When Ga_{Zn} (3-fold site) in PrZn3P3 (P6_3/mmc, No. 194) (1-in-18 replacement) is calculated with DFT (PBEsol), the average DOS within approximately ±0.4 eV of the Fermi level is 0.840 states/eV per atom, the spin polarization P close to the Fermi level is 93.23 %, the total magnetic moment per cell is 12.99 μ_B and the maximum site-projected spin moment is 2.022 μ_B.

We ran WC on the (11-20) surface of NiAs-type TiSe (P63/mmc) (6.7 Å film) and found that its theoretical energy gap is 0.0 eV.

We ran TM on a (100) slab of K2CaSn2S4 (C2/m, No. 12) (film thickness 13.0 Å) and found that its electron affinity (EA) is 2.9 eV.

We ran r2SCAN meta-GGA on a (001) slab of Sr4IrPd (C2/c, No. 15) (film thickness 6.4 Å) and found that its nearest-neighbor distance averaged over all atoms is 2.832 Å, its height difference between the highest and lowest nuclei in the film is 6.258 Å and its min. internuclear distance is 2.497 Å.

We ran PET-OMat-S+D3(BJ) (machine-learned potential) on a 2D slab of ScClI2 (C2/m, No. 12) (1-layer slab) and found that its cleavage energy is 0.2 J/m2.

When Sc4SbTe3 (I4/mmm) is calculated with r2SCAN meta-GGA, the average DOS within approximately ±0.4 eV of the Fermi level is 0.620 states/eV per atom.

When VIr8Ni2 (C2/m, No. 12) is calculated with r2SCAN meta-GGA, the average DOS within approximately ±0.4 eV of the Fermi level is 0.949 states/eV per atom.

We ran HSE06 hybrid DFT on CrCoNiPt (Pmmm, No. 47) (remark: doubtful) and found that its Hill-averaged shear modulus G_H is 48.73 GPa, its VRH-averaged elastic modulus E is 130.6 GPa, its ν_VRH is 0.340, its aggregate compressional wave velocity V_P is 4.297 km/s, its transverse sound velocity v_t of the polycrystalline aggregate is 2.117 km/s and its elastic Debye temperature θ_D is 294.1 K.

We ran DFT (PBEsol) on a (100) slab of MgIrP (Pnma, No. 62) (film thickness 12.7 Å) and found that its surface energy γ is 1.4 J/m2.

When a (11-20) slab of TiNiAl2 (P3m1, No. 156) (film thickness 7.0 Å) is calculated with r2SCAN meta-GGA, the average DOS within approximately ±0.2 eV of the Fermi level is 0.734 states/eV per atom.

When Cu4Al4S4TeSe3 (Pm, No. 6) is calculated with PET-MAD-S 1.6 (machine-learned potential), the Hill-averaged shear modulus G_H is 27.83 GPa, the VRH-averaged elastic modulus E is 73.50 GPa, the max. Γ phonon freq. (computed cell) is 440.7 cm-1, the mixing energy relative to CuAlSTe and CuAlSSe in the Ama2 structure is 11.26 meV atom⁻¹, the ν_VRH is 0.321 and the aggregate compressional wave velocity V_P is 4.942 km/s.

When a (11-20) slab of CuCrS2 (R3m, No. 160) (film thickness 6.9 Å) is calculated with r2SCAN meta-GGA, the VBM depth below vacuum is 5.0 eV.

When Ti_{Mg} (q = 0) in MgTi5 (P-6m2, No. 187) (supercell of 24 atoms) is calculated with HSE06 hybrid DFT, the average DOS within approximately ±0.4 eV of the Fermi level is 0.616 states/eV per atom.

We ran DFT (PBEsol) on a (001) slab of PbFCl-type NdSF (film thickness 13.6 Å) and found that its VBM depth below vacuum is 5.8 eV.

We ran PBEsol+D3(BJ) on Va_{Al} (q = 0) (site 2 of 2) in In2AlN3 (R3, No. 146) (supercell of 24 atoms) (remark: doubtful: the moment doesn't fit the electron count, so bands are partly filled on this k-mesh) and found that its total magnetic moment per cell is 2.88 μ_B and its maximum site-projected spin moment is 0.652 μ_B.

We ran HSE06 hybrid DFT on SnGeO4 (C2/m, No. 12) and found that its unit-cell parameter a is 14.04 Å, its unit-cell edge length b is 3.030 Å and its c lattice constant is 10.10 Å.

When Va_{Te} (q = 0) (site 2 of 9) in a sheet of Bi3InSb2Te9 (supercell of 30 atoms) is calculated with HSE06 hybrid DFT (remark: doubtful), the electron affinity (EA) is 4.5 eV.

When NbW3Mo2 (P4/mmm, No. 123) is calculated with PET-OMat-S (machine-learned potential), the formation energy per atom is -0.1 eV per atom.

When Ca2RuIrO6 (C2/m, No. 12) is calculated with DFT (PBEsol) (remark: doubtful: two programs disagree under PBEsol), the 193 nm extinction coefficient is 1.307.

We ran DFT (PBEsol) on HfZrPd4In2 (P-6m2, No. 187) (remark: without LO-TO splitting) and found that its highest optical phonon frequency at Γ is 207 cm-1.

We ran rev-vdW-DF2 on a (010) slab of Ba2IrPdIn4 (Amm2, No. 38) (film thickness 9.0 Å) and found that its average DOS within approximately ±0.2 eV of the Fermi level is 0.544 states/eV per atom.

We ran DFT (PBEsol) on TiW4Si10 (I4/mmm) and found that its average DOS within approximately ±0.4 eV of the Fermi level is 0.203 states/eV per atom.

We ran HSE06 hybrid DFT on Co2In3AgCu4 (Amm2) and found that its magnetic moment per atom is 0.4 μ_B/atom.

We ran r2SCAN+D3(BJ)-ATM+SOC on N_{C} (q = 0) in Nb4MoCN4 (P3m1, No. 156) (supercell of 40 atoms) and found that its average DOS within approximately ±0.4 eV of the Fermi level is 0.136 states/eV per atom.

We ran mBEEF on Mg5STe4 (I-4m2, No. 119) (remark: doubtful: it includes the strain energy of another functional's geometry) and found that its formation energy per atom is -1.1 eV per atom.

We ran r2SCAN-L on YScN2 (I4_1/amd, No. 141) and found that its theoretical lowest direct bandgap is 0.313 eV.

We ran HISS on a (0001) slab of CmCl3 (P6_3/m, No. 176) (film thickness 10.3 Å) and found that its electron affinity (EA) is 2.5 eV.

When the (11-20) surface of PtAuAg2 (P-6m2) (7.0 Å film) is calculated with DFT-LDA, the theoretical energy gap is 0.0 eV.

We ran HSE06 hybrid DFT on Fe4TiSi3 (P4/mmm, No. 123) and found that its theoretical largest gap near E_F is 1.147 eV and its theoretical ε(lowest unoccupied) − ε(highest occupied) is 1.147 eV.

When B_{As} (q = 0) (site 3 of 3) in B5PAs3Sb (R3m, No. 160) (supercell of 40 atoms) is calculated with r2SCAN meta-GGA, the mean outward NN displacement Δr around the defect is -0.232 Å and the maximum displacement of a host atom from its unrelaxed position is 0.239 Å.

We ran r2SCAN meta-GGA on Pd_{Co} in L12-ordered CoPt3 (1-in-8 replacement) (remark: doubtful) and found that its total magnetic moment per cell is 22.72 μ_B.

When a (110) slab of TiSiC2 (Pmc2_1, No. 26) (film thickness 11.4 Å) is calculated with DFT (PBEsol), the surface energy γ is 2.0 J/m2.